Relaxed structures from a DFT study of these cases:
- MoO2Cl2 adsorbed on a full inhibitor layer of methanethiol (bound by MeSH → CH3S* + ½ H2; 6.2 per nm²) on bare TiN(100)
- the reaction MoO2Cl2 → MoO2Cl* + Cl* at a full inhibitor layer of methanethiol (bound by MeSH → CH3S* + ½ H2; 6.2 per nm²) on bare TiN(100)
- the reaction [CH3S]* + MoO2Cl2 → Cl* + [CH3S]MoO2Cl at a full inhibitor layer of methanethiol (bound by MeSH → CH3S* + ½ H2; 6.2 per nm²) on bare TiN(100)
- MoO2Cl2 adsorbed on a full inhibitor layer of methanethiol (bound by MeSH → CH3S* + ½ H2; 6.2 per nm²), less one molecule per cell, on bare TiN(100)
- the reaction [CH3S]* + MoO2Cl2 → Cl* + [CH3S]MoO2Cl* at a full inhibitor layer of methanethiol (bound by MeSH → CH3S* + ½ H2; 6.2 per nm²), less one molecule per cell, on bare TiN(100)
- the reaction MoO2Cl2 → MoO2Cl* + Cl* at a full inhibitor layer of methanethiol (bound by MeSH → CH3S* + ½ H2; 6.2 per nm²), less one molecule per cell, on bare TiN(100)

They can include metastable forms and reference structures, such as a clean host or a free molecule. Learned potentials proposed many of the starting structures, and made any amorphous part.

A slab (C10H30N80S10Ti80), relaxed in r2SCAN+rVV10 with the first 80 atoms held:
210
Lattice="13.3585 0 0 0 13.3585 0 0 0 25" pbc="T T F"
N 0 0 6
N 6.679 0 6
Ti 4.676 0.668 6
Ti 11.355 0.668 6
N 2.672 1.336 6
N 9.351 1.336 6
Ti 0.668 2.004 6
Ti 7.347 2.004 6
N 5.343 2.672 6
N 12.023 2.672 6
Ti 3.34 3.34 6
Ti 10.019 3.34 6
N 1.336 4.008 6
N 8.015 4.008 6
Ti 6.011 4.676 6
Ti 12.691 4.676 6
N 4.008 5.343 6
N 10.687 5.343 6
Ti 2.004 6.011 6
Ti 8.683 6.011 6
N 0 6.679 6
N 6.679 6.679 6
Ti 4.676 7.347 6
Ti 11.355 7.347 6
N 2.672 8.015 6
N 9.351 8.015 6
Ti 0.668 8.683 6
Ti 7.347 8.683 6
N 5.343 9.351 6
N 12.023 9.351 6
Ti 3.34 10.019 6
Ti 10.019 10.019 6
N 1.336 10.687 6
N 8.015 10.687 6
Ti 6.011 11.355 6
Ti 12.691 11.355 6
N 4.008 12.023 6
N 10.687 12.023 6
Ti 2.004 12.691 6
Ti 8.683 12.691 6
Ti 0 0 8.112
Ti 6.679 0 8.112
N 4.676 0.668 8.112
N 11.355 0.668 8.112
Ti 2.672 1.336 8.112
Ti 9.351 1.336 8.112
N 0.668 2.004 8.112
N 7.347 2.004 8.112
Ti 5.343 2.672 8.112
Ti 12.023 2.672 8.112
N 3.34 3.34 8.112
N 10.019 3.34 8.112
Ti 1.336 4.008 8.112
Ti 8.015 4.008 8.112
N 6.011 4.676 8.112
N 12.691 4.676 8.112
Ti 4.008 5.343 8.112
Ti 10.687 5.343 8.112
N 2.004 6.011 8.112
N 8.683 6.011 8.112
Ti 0 6.679 8.112
Ti 6.679 6.679 8.112
N 4.676 7.347 8.112
N 11.355 7.347 8.112
Ti 2.672 8.015 8.112
Ti 9.351 8.015 8.112
N 0.668 8.683 8.112
N 7.347 8.683 8.112
Ti 5.343 9.351 8.112
Ti 12.023 9.351 8.112
N 3.34 10.019 8.112
N 10.019 10.019 8.112
Ti 1.336 10.687 8.112
Ti 8.015 10.687 8.112
N 6.011 11.355 8.112
N 12.691 11.355 8.112
Ti 4.008 12.023 8.112
Ti 10.687 12.023 8.112
N 2.004 12.691 8.112
N 8.683 12.691 8.112
N 6.679 0.02 10.243
Ti 11.352 0.61 10.209
Ti 4.632 0.706 10.218
N 9.351 1.336 10.234
Ti 0.712 1.966 10.218
Ti 7.35 2.062 10.207
N 5.347 2.688 10.25
N 12.024 2.652 10.242
Ti 3.344 3.341 10.247
Ti 10.003 3.388 10.2
Ti 6.006 4.68 10.22
Ti 12.683 4.675 10.232
Ti 1.992 6.005 10.237
Ti 8.699 5.958 10.226
N 6.678 6.695 10.246
Ti 11.351 7.298 10.191
Ti 4.629 7.383 10.237
N 9.351 8.015 10.236
Ti 0.716 8.648 10.237
Ti 7.352 8.732 10.19
N 12.023 9.335 10.245
Ti 3.351 10.025 10.237
Ti 10.002 10.072 10.225
Ti 6.019 11.356 10.232
Ti 12.695 11.35 10.218
Ti 8.699 12.643 10.201
Ti 1.999 12.689 10.248
N 13.355 13.342 10.25
N 2.672 1.336 10.286
N 1.334 3.993 10.269
N 8.009 4.019 10.286
N 10.688 5.335 10.284
N 4.002 5.357 10.267
N 13.352 6.665 10.255
N 2.672 8.015 10.292
N 5.349 9.365 10.255
N 1.341 10.674 10.266
N 8.014 10.696 10.285
N 4.01 12.037 10.268
N 10.693 12.011 10.286
Ti 6.684 0.015 12.205
Ti 9.351 1.337 12.193
Ti 12.019 2.657 12.203
Ti 6.675 6.685 12.21
N 11.307 7.365 12.223
Ti 9.351 8.014 12.2
N 7.395 8.665 12.223
Ti 12.026 9.346 12.209
N 4.717 0.728 12.262
N 11.309 0.686 12.294
N 0.627 1.943 12.261
N 7.395 1.988 12.289
Ti 5.362 2.726 12.347
N 10.038 3.295 12.257
N 3.386 3.356 12.34
N 12.686 4.594 12.325
N 6.002 4.757 12.274
N 1.938 5.987 12.287
Ti 13.326 6.635 12.35
N 4.712 7.403 12.32
N 0.63 8.627 12.319
Ti 5.375 9.395 12.35
N 3.406 10.044 12.288
N 12.699 11.273 12.271
N 6.016 11.436 12.324
N 1.959 12.675 12.339
N 8.664 12.736 12.261
Ti 13.342 13.302 12.347
Ti 1.358 3.933 12.367
Ti 3.958 5.407 12.372
N 8.664 6.05 12.353
N 10.038 9.979 12.351
Ti 1.383 10.625 12.37
Ti 3.985 12.099 12.367
Ti 8.008 3.996 12.643
Ti 10.69 5.343 12.639
Ti 8.012 10.686 12.639
Ti 10.695 12.037 12.643
Ti 2.671 1.337 12.701
Ti 2.671 8.017 12.689
S 12.03 6.482 14.538
S 6.672 9.545 14.537
S 3.762 0.048 14.592
S 1.579 2.624 14.591
S 6.336 3.442 14.568
S 9.54 4.292 14.611
S 3.124 6.36 14.581
S 2.21 9.68 14.58
S 9.167 11.727 14.613
S 12.368 12.583 14.563
H 7.495 1.336 14.877
H 11.373 1.416 14.916
H 8.446 6.387 15.131
H 5.286 7.31 15.135
H 0.047 8.727 15.122
H 10.271 9.633 15.115
H 12.976 4.368 15.24
H 5.703 11.648 15.245
H 3.69 3.584 15.285
H 1.649 12.457 15.293
C 6.966 2.04 15.527
C 11.766 0.617 15.552
C 12.703 5.299 15.734
C 8.872 5.566 15.713
C 4.444 6.901 15.694
C 0.88 9.146 15.686
C 9.835 10.443 15.705
C 6 10.723 15.739
C 2.805 3.202 15.791
C 2.537 12.836 15.797
H 6.129 1.524 15.998
H 12.596 1.014 16.138
H 10.965 0.274 16.209
H 0.236 5.733 16.186
H 5.122 10.277 16.209
H 7.663 2.401 16.284
H 8.088 5.125 16.328
H 4.777 6.042 16.278
H 9.673 5.957 16.34
H 0.537 10.012 16.254
H 9.029 10.039 16.317
H 10.609 10.88 16.335
H 2.257 0.315 16.436
H 3.092 2.367 16.432
H 2.361 3.997 16.39
H 4.061 7.677 16.359
H 1.259 8.38 16.364
H 2.979 12.041 16.396
H 11.958 5.095 16.503
H 6.755 10.941 16.495

A slab (C10Cl2H30MoN80O2S10Ti80, net moment 2.5 μB), relaxed in r2SCAN+rVV10 with the first 80 atoms held:
215
Lattice="13.3585 0 0 0 13.3585 0 0 0 27.5" pbc="T T F"
N 0 0 6
N 6.679 0 6
Ti 4.676 0.668 6
Ti 11.355 0.668 6
N 2.672 1.336 6
N 9.351 1.336 6
Ti 0.668 2.004 6
Ti 7.347 2.004 6
N 5.343 2.672 6
N 12.023 2.672 6
Ti 3.34 3.34 6
Ti 10.019 3.34 6
N 1.336 4.008 6
N 8.015 4.008 6
Ti 6.011 4.676 6
Ti 12.691 4.676 6
N 4.008 5.343 6
N 10.687 5.343 6
Ti 2.004 6.011 6
Ti 8.683 6.011 6
N 0 6.679 6
N 6.679 6.679 6
Ti 4.676 7.347 6
Ti 11.355 7.347 6
N 2.672 8.015 6
N 9.351 8.015 6
Ti 0.668 8.683 6
Ti 7.347 8.683 6
N 5.343 9.351 6
N 12.023 9.351 6
Ti 3.34 10.019 6
Ti 10.019 10.019 6
N 1.336 10.687 6
N 8.015 10.687 6
Ti 6.011 11.355 6
Ti 12.691 11.355 6
N 4.008 12.023 6
N 10.687 12.023 6
Ti 2.004 12.691 6
Ti 8.683 12.691 6
Ti 0 0 8.112
Ti 6.679 0 8.112
N 4.676 0.668 8.112
N 11.355 0.668 8.112
Ti 2.672 1.336 8.112
Ti 9.351 1.336 8.112
N 0.668 2.004 8.112
N 7.347 2.004 8.112
Ti 5.343 2.672 8.112
Ti 12.023 2.672 8.112
N 3.34 3.34 8.112
N 10.019 3.34 8.112
Ti 1.336 4.008 8.112
Ti 8.015 4.008 8.112
N 6.011 4.676 8.112
N 12.691 4.676 8.112
Ti 4.008 5.343 8.112
Ti 10.687 5.343 8.112
N 2.004 6.011 8.112
N 8.683 6.011 8.112
Ti 0 6.679 8.112
Ti 6.679 6.679 8.112
N 4.676 7.347 8.112
N 11.355 7.347 8.112
Ti 2.672 8.015 8.112
Ti 9.351 8.015 8.112
N 0.668 8.683 8.112
N 7.347 8.683 8.112
Ti 5.343 9.351 8.112
Ti 12.023 9.351 8.112
N 3.34 10.019 8.112
N 10.019 10.019 8.112
Ti 1.336 10.687 8.112
Ti 8.015 10.687 8.112
N 6.011 11.355 8.112
N 12.691 11.355 8.112
Ti 4.008 12.023 8.112
Ti 10.687 12.023 8.112
N 2.004 12.691 8.112
N 8.683 12.691 8.112
Ti 4.634 0.712 10.219
Ti 11.323 0.666 10.246
N 9.351 1.335 10.239
Ti 0.673 1.971 10.242
Ti 7.393 2.046 10.225
N 5.353 2.686 10.249
Ti 3.331 3.332 10.238
Ti 5.999 4.674 10.206
Ti 1.989 6.007 10.231
Ti 8.705 5.95 10.235
N 6.682 6.694 10.241
Ti 11.358 7.303 10.184
Ti 4.631 7.387 10.233
N 9.351 8.01 10.231
Ti 0.723 8.659 10.223
Ti 7.355 8.735 10.188
N 12.024 9.338 10.236
Ti 3.355 10.027 10.233
Ti 9.994 10.067 10.219
Ti 6.025 11.356 10.231
Ti 12.684 11.36 10.207
Ti 2.009 12.695 10.244
Ti 8.714 12.669 10.225
N 6.68 0.019 10.251
N 2.662 1.336 10.278
N 12.02 2.652 10.252
Ti 10.026 3.337 10.265
N 1.331 3.992 10.275
N 8.016 4.013 10.292
Ti 12.668 4.633 10.254
N 10.691 5.325 10.297
N 3.999 5.358 10.263
N 13.352 6.657 10.255
N 2.674 8.016 10.287
N 5.353 9.367 10.252
N 1.343 10.679 10.265
N 8.015 10.705 10.276
N 4.013 12.04 10.268
N 10.69 12.019 10.278
N 13.348 13.345 10.258
Ti 6.682 0.018 12.211
N 5.997 4.767 12.231
Ti 6.679 6.689 12.204
N 11.304 7.372 12.195
Ti 9.35 8.012 12.194
N 7.397 8.667 12.221
Ti 12.029 9.339 12.199
N 12.699 11.269 12.231
N 11.328 0.635 12.258
N 4.712 0.733 12.265
N 0.637 1.937 12.271
N 7.37 1.987 12.282
Ti 5.345 2.733 12.347
N 10.017 3.33 12.255
N 3.387 3.356 12.319
N 12.702 4.611 12.311
N 1.938 5.993 12.287
N 4.72 7.407 12.31
N 0.639 8.633 12.308
Ti 5.381 9.398 12.348
N 3.41 10.048 12.274
N 10.042 9.978 12.33
N 6.02 11.433 12.324
N 1.958 12.675 12.33
N 8.663 12.709 12.275
Ti 13.341 13.289 12.347
Ti 1.35 3.941 12.373
Ti 3.969 5.404 12.366
N 8.666 6.045 12.384
Ti 13.339 6.668 12.353
Ti 1.384 10.621 12.372
Ti 3.983 12.095 12.367
Ti 9.336 1.318 12.577
Ti 12.026 2.646 12.593
Ti 7.981 4.005 12.61
Ti 10.709 5.36 12.58
Ti 2.67 1.34 12.726
Ti 2.684 8.013 12.684
Ti 8.015 10.684 12.673
Ti 10.703 11.998 12.67
O 9.44 1.401 14.341
O 11.839 2.614 14.359
S 6.198 3.584 14.512
S 12.105 6.617 14.499
S 6.66 9.547 14.539
S 12.47 12.28 14.54
S 3.745 0.024 14.587
S 1.628 2.633 14.595
S 3.16 6.36 14.564
S 2.27 9.67 14.567
S 9.206 11.615 14.641
S 9.498 4.361 14.719
H 10.3 9.48 15.032
H 5.339 7.267 15.119
H 7.192 1.488 15.207
H 0.135 8.733 15.244
H 3.716 3.634 15.319
H 5.699 11.65 15.253
H 1.661 12.383 15.301
H 13.094 4.608 15.391
H 8.525 6.416 15.431
C 6.506 2.213 15.646
Mo 10.464 2.368 15.697
C 13.041 5.65 15.705
C 4.482 6.891 15.677
C 9.845 10.256 15.653
C 6.019 10.733 15.748
C 2.845 3.2 15.806
H 0.689 6.063 15.771
C 1.008 9.142 15.752
C 2.527 12.816 15.8
H 12.595 0.924 15.885
H 5.553 1.733 15.867
H 10.966 0.084 16.011
C 8.905 5.536 15.954
C 12.059 13.334 15.958
H 9.024 9.822 16.222
H 4.786 6.034 16.279
H 4.111 7.688 16.323
H 0.71 10.011 16.34
H 5.163 10.284 16.252
H 10.599 10.653 16.333
H 2.211 0.31 16.402
H 3.153 2.35 16.416
H 2.365 3.948 16.437
H 1.429 8.379 16.409
H 2.996 12.064 16.434
H 8.106 5.075 16.532
H 6.799 10.968 16.472
H 6.955 2.591 16.561
H 9.736 5.814 16.601
H 12.546 5.7 16.671
H 12.363 12.842 16.883
Cl 9.098 1.385 17.377
Cl 11.774 3.267 17.443

A slab (C10Cl2H30MoN80O2S10Ti80), relaxed in r2SCAN+rVV10 with the first 80 atoms held:
215
Lattice="13.3585 0 0 0 13.3585 0 0 0 27.5" pbc="T T F"
N 0 0 6
N 6.679 0 6
Ti 4.676 0.668 6
Ti 11.355 0.668 6
N 2.672 1.336 6
N 9.351 1.336 6
Ti 0.668 2.004 6
Ti 7.347 2.004 6
N 5.343 2.672 6
N 12.023 2.672 6
Ti 3.34 3.34 6
Ti 10.019 3.34 6
N 1.336 4.008 6
N 8.015 4.008 6
Ti 6.011 4.676 6
Ti 12.691 4.676 6
N 4.008 5.343 6
N 10.687 5.343 6
Ti 2.004 6.011 6
Ti 8.683 6.011 6
N 0 6.679 6
N 6.679 6.679 6
Ti 4.676 7.347 6
Ti 11.355 7.347 6
N 2.672 8.015 6
N 9.351 8.015 6
Ti 0.668 8.683 6
Ti 7.347 8.683 6
N 5.343 9.351 6
N 12.023 9.351 6
Ti 3.34 10.019 6
Ti 10.019 10.019 6
N 1.336 10.687 6
N 8.015 10.687 6
Ti 6.011 11.355 6
Ti 12.691 11.355 6
N 4.008 12.023 6
N 10.687 12.023 6
Ti 2.004 12.691 6
Ti 8.683 12.691 6
Ti 0 0 8.112
Ti 6.679 0 8.112
N 4.676 0.668 8.112
N 11.355 0.668 8.112
Ti 2.672 1.336 8.112
Ti 9.351 1.336 8.112
N 0.668 2.004 8.112
N 7.347 2.004 8.112
Ti 5.343 2.672 8.112
Ti 12.023 2.672 8.112
N 3.34 3.34 8.112
N 10.019 3.34 8.112
Ti 1.336 4.008 8.112
Ti 8.015 4.008 8.112
N 6.011 4.676 8.112
N 12.691 4.676 8.112
Ti 4.008 5.343 8.112
Ti 10.687 5.343 8.112
N 2.004 6.011 8.112
N 8.683 6.011 8.112
Ti 0 6.679 8.112
Ti 6.679 6.679 8.112
N 4.676 7.347 8.112
N 11.355 7.347 8.112
Ti 2.672 8.015 8.112
Ti 9.351 8.015 8.112
N 0.668 8.683 8.112
N 7.347 8.683 8.112
Ti 5.343 9.351 8.112
Ti 12.023 9.351 8.112
N 3.34 10.019 8.112
N 10.019 10.019 8.112
Ti 1.336 10.687 8.112
Ti 8.015 10.687 8.112
N 6.011 11.355 8.112
N 12.691 11.355 8.112
Ti 4.008 12.023 8.112
Ti 10.687 12.023 8.112
N 2.004 12.691 8.112
N 8.683 12.691 8.112
N 6.677 0.011 10.239
Ti 11.354 0.611 10.192
Ti 4.635 0.694 10.213
N 9.352 1.345 10.219
Ti 0.712 1.967 10.219
Ti 7.341 2.051 10.199
N 5.349 2.693 10.25
N 12.023 2.655 10.236
Ti 3.347 3.334 10.242
Ti 9.995 3.401 10.195
Ti 6.034 4.711 10.237
Ti 12.691 4.679 10.224
Ti 11.32 7.301 10.224
Ti 0.7 8.64 10.237
Ti 7.361 8.671 10.238
N 12.024 9.331 10.245
Ti 3.337 10.017 10.248
Ti 10.012 10.047 10.224
Ti 6.003 11.344 10.25
Ti 12.686 11.356 10.222
Ti 2 12.692 10.243
Ti 8.716 12.661 10.181
N 13.355 13.344 10.246
N 2.673 1.333 10.285
N 1.338 3.995 10.266
N 8.01 4.022 10.278
N 10.684 5.338 10.277
N 4.007 5.354 10.27
Ti 1.995 6.014 10.261
Ti 8.689 5.997 10.252
N 6.682 6.696 10.261
N 13.346 6.664 10.263
Ti 4.662 7.382 10.257
N 2.671 8.015 10.3
N 9.35 8.019 10.266
N 5.35 9.361 10.254
N 1.333 10.675 10.26
N 8.012 10.687 10.27
N 4.005 12.029 10.269
N 10.696 12.01 10.252
Ti 9.349 1.331 12.179
Ti 12.018 2.66 12.191
N 10.039 3.303 12.231
Ti 12.016 9.351 12.213
N 8.689 12.738 12.199
Ti 6.678 13.355 12.208
N 4.722 0.721 12.261
N 11.301 0.678 12.269
N 0.62 1.944 12.263
N 7.401 1.977 12.27
Ti 5.36 2.704 12.349
N 3.392 3.351 12.324
N 12.684 4.579 12.288
N 6.011 4.729 12.26
Ti 3.953 5.408 12.321
N 8.701 6.021 12.321
N 4.687 7.38 12.279
N 11.32 7.351 12.256
N 0.616 8.619 12.278
N 7.385 8.713 12.28
N 3.374 10.044 12.334
N 10.06 10.045 12.287
N 12.681 11.29 12.292
N 1.945 12.678 12.329
Ti 13.321 13.305 12.345
Ti 1.367 3.928 12.363
N 1.954 5.985 12.381
Ti 13.335 6.605 12.369
Ti 5.348 9.405 12.363
Ti 1.368 10.66 12.365
Ti 8.067 10.724 12.371
N 6.021 11.409 12.368
Ti 3.99 12.081 12.367
Ti 6.716 6.657 12.482
Ti 9.354 8.039 12.456
Ti 2.676 1.328 12.684
Ti 7.994 3.966 12.674
Ti 10.673 5.324 12.69
Ti 2.646 8.062 12.664
Ti 10.682 12.054 12.722
O 6.716 6.66 14.355
S 6.316 3.374 14.539
S 3.741 0.042 14.582
S 1.636 2.624 14.57
S 9.546 4.072 14.604
S 12.095 6.23 14.597
S 1.821 9.747 14.621
S 8.986 11.923 14.574
S 12.311 12.66 14.59
S 3.596 6.832 14.711
Cl 9.441 8.254 14.733
H 12.892 8.911 14.66
H 11.196 1.446 14.833
S 5.882 9.369 14.823
H 7.447 1.246 14.867
H 12.729 3.929 15.059
H 3.517 3.983 15.286
H 1.59 12.546 15.299
H 1.353 6.429 15.373
C 0.214 9.39 15.372
C 11.701 0.741 15.501
C 6.905 1.958 15.496
C 12.56 4.829 15.646
C 2.899 3.205 15.728
H 13.136 10.328 15.713
H 5.227 11.497 15.655
C 2.483 12.923 15.794
H 6.048 1.455 15.943
H 9.114 6.074 15.893
C 2.28 6.598 15.918
Mo 5.92 7.191 15.907
H 12.549 1.241 15.971
H 3.543 2.371 16.007
C 5.103 10.475 16.014
H 10.439 10.628 16.031
C 8.976 5.006 16.051
H 4.043 10.244 16.112
C 9.475 11.12 16.13
H 7.918 4.792 16.212
H 0.11 5.055 16.203
H 0.323 8.703 16.21
H 10.988 0.419 16.259
H 7.578 2.312 16.278
H 11.747 4.656 16.349
H 2.227 0.445 16.383
H 8.722 10.379 16.395
H 2.889 12.15 16.445
H 2.192 7.51 16.506
H 2.403 3.591 16.619
H 2.521 5.762 16.567
H 9.549 4.676 16.918
H 9.525 11.891 16.9
H 5.621 10.347 16.964
O 6.906 7.843 17.102
Cl 5.119 5.406 17.215

A slab (C10Cl2H30MoN80O2S10Ti80, net moment 0.9 μB), relaxed in r2SCAN+rVV10 with the first 80 atoms held:
215
Lattice="13.3585 0 0 0 13.3585 0 0 0 27.5" pbc="T T F"
N 0 0 6
N 6.679 0 6
Ti 4.676 0.668 6
Ti 11.355 0.668 6
N 2.672 1.336 6
N 9.351 1.336 6
Ti 0.668 2.004 6
Ti 7.347 2.004 6
N 5.343 2.672 6
N 12.023 2.672 6
Ti 3.34 3.34 6
Ti 10.019 3.34 6
N 1.336 4.008 6
N 8.015 4.008 6
Ti 6.011 4.676 6
Ti 12.691 4.676 6
N 4.008 5.343 6
N 10.687 5.343 6
Ti 2.004 6.011 6
Ti 8.683 6.011 6
N 0 6.679 6
N 6.679 6.679 6
Ti 4.676 7.347 6
Ti 11.355 7.347 6
N 2.672 8.015 6
N 9.351 8.015 6
Ti 0.668 8.683 6
Ti 7.347 8.683 6
N 5.343 9.351 6
N 12.023 9.351 6
Ti 3.34 10.019 6
Ti 10.019 10.019 6
N 1.336 10.687 6
N 8.015 10.687 6
Ti 6.011 11.355 6
Ti 12.691 11.355 6
N 4.008 12.023 6
N 10.687 12.023 6
Ti 2.004 12.691 6
Ti 8.683 12.691 6
Ti 0 0 8.112
Ti 6.679 0 8.112
N 4.676 0.668 8.112
N 11.355 0.668 8.112
Ti 2.672 1.336 8.112
Ti 9.351 1.336 8.112
N 0.668 2.004 8.112
N 7.347 2.004 8.112
Ti 5.343 2.672 8.112
Ti 12.023 2.672 8.112
N 3.34 3.34 8.112
N 10.019 3.34 8.112
Ti 1.336 4.008 8.112
Ti 8.015 4.008 8.112
N 6.011 4.676 8.112
N 12.691 4.676 8.112
Ti 4.008 5.343 8.112
Ti 10.687 5.343 8.112
N 2.004 6.011 8.112
N 8.683 6.011 8.112
Ti 0 6.679 8.112
Ti 6.679 6.679 8.112
N 4.676 7.347 8.112
N 11.355 7.347 8.112
Ti 2.672 8.015 8.112
Ti 9.351 8.015 8.112
N 0.668 8.683 8.112
N 7.347 8.683 8.112
Ti 5.343 9.351 8.112
Ti 12.023 9.351 8.112
N 3.34 10.019 8.112
N 10.019 10.019 8.112
Ti 1.336 10.687 8.112
Ti 8.015 10.687 8.112
N 6.011 11.355 8.112
N 12.691 11.355 8.112
Ti 4.008 12.023 8.112
Ti 10.687 12.023 8.112
N 2.004 12.691 8.112
N 8.683 12.691 8.112
N 6.677 0.011 10.239
Ti 11.354 0.611 10.192
Ti 4.635 0.694 10.214
N 9.352 1.345 10.219
Ti 0.712 1.966 10.22
Ti 7.341 2.051 10.2
N 12.023 2.655 10.236
Ti 3.348 3.335 10.243
Ti 9.995 3.402 10.196
Ti 6.032 4.713 10.237
Ti 12.691 4.679 10.225
Ti 8.688 5.998 10.25
Ti 11.318 7.301 10.223
Ti 0.699 8.638 10.237
Ti 7.361 8.672 10.233
N 12.024 9.331 10.245
Ti 3.337 10.017 10.248
Ti 10.011 10.047 10.225
Ti 6.005 11.345 10.248
Ti 12.687 11.355 10.223
Ti 2 12.693 10.242
Ti 8.716 12.661 10.181
N 13.355 13.344 10.246
N 2.673 1.333 10.285
N 5.349 2.694 10.252
N 1.339 3.995 10.267
N 8.01 4.023 10.279
N 10.684 5.339 10.277
N 4.007 5.354 10.271
Ti 1.997 6.013 10.262
N 6.683 6.696 10.264
N 13.346 6.663 10.263
Ti 4.662 7.382 10.254
N 2.671 8.015 10.301
N 9.35 8.019 10.267
N 5.351 9.362 10.253
N 1.333 10.675 10.26
N 8.012 10.687 10.269
N 4.005 12.029 10.268
N 10.696 12.009 10.253
Ti 9.349 1.33 12.178
Ti 12.018 2.66 12.191
N 10.04 3.303 12.229
Ti 12.016 9.351 12.214
N 8.689 12.738 12.199
Ti 6.678 13.356 12.208
N 4.722 0.722 12.263
N 11.301 0.678 12.268
N 0.62 1.944 12.264
N 7.401 1.976 12.27
Ti 5.359 2.701 12.347
N 3.393 3.353 12.326
N 12.682 4.579 12.288
N 6.015 4.736 12.259
Ti 3.957 5.41 12.328
N 8.696 6.022 12.317
N 11.318 7.349 12.256
N 4.693 7.383 12.273
N 0.616 8.618 12.277
N 7.376 8.71 12.283
N 3.376 10.042 12.337
N 10.059 10.044 12.287
N 12.681 11.289 12.292
N 1.945 12.677 12.329
Ti 13.322 13.304 12.345
Ti 1.37 3.927 12.363
N 1.951 5.984 12.377
Ti 13.334 6.603 12.368
Ti 5.352 9.406 12.356
Ti 1.369 10.661 12.365
Ti 8.067 10.726 12.369
N 6.022 11.407 12.366
Ti 3.991 12.079 12.367
Ti 6.71 6.673 12.498
Ti 9.355 8.036 12.456
Ti 2.676 1.326 12.685
Ti 7.993 3.965 12.665
Ti 10.673 5.323 12.694
Ti 2.644 8.063 12.656
Ti 10.682 12.053 12.72
O 6.724 6.637 14.363
S 6.317 3.374 14.538
S 3.739 0.033 14.582
S 1.64 2.621 14.572
S 9.546 4.067 14.6
S 12.092 6.229 14.598
S 1.816 9.739 14.618
S 8.987 11.921 14.572
S 12.311 12.658 14.589
S 3.61 6.824 14.685
Cl 9.444 8.242 14.731
H 12.884 8.91 14.651
H 11.192 1.441 14.836
S 5.917 9.381 14.831
H 7.462 1.253 14.861
H 12.741 3.933 15.068
H 3.53 3.97 15.287
H 1.36 6.401 15.318
H 1.584 12.547 15.295
C 0.208 9.381 15.367
C 11.702 0.739 15.501
C 6.904 1.953 15.49
C 2.908 3.194 15.729
C 12.558 4.833 15.652
H 13.132 10.318 15.715
H 5.183 11.478 15.68
C 2.481 12.911 15.792
H 6.046 1.437 15.92
H 9.149 6.057 15.917
C 2.28 6.573 15.874
Mo 5.947 7.204 15.93
H 12.552 1.241 15.966
H 3.548 2.356 16.005
C 5.083 10.448 16.023
H 10.434 10.615 16.026
C 8.98 4.992 16.055
H 4.028 10.188 16.103
C 9.473 11.113 16.125
H 7.916 4.803 16.197
H 0.1 5.07 16.217
H 0.315 8.687 16.199
H 10.995 0.415 16.264
H 7.563 2.305 16.285
H 11.74 4.654 16.347
H 2.232 0.43 16.39
H 8.716 10.375 16.389
H 2.881 12.128 16.434
H 2.518 5.734 16.521
H 2.18 7.48 16.468
H 2.417 3.582 16.622
H 9.532 4.631 16.924
H 9.528 11.881 16.897
H 5.59 10.327 16.981
O 6.974 7.828 17.104
Cl 5.103 5.439 17.24
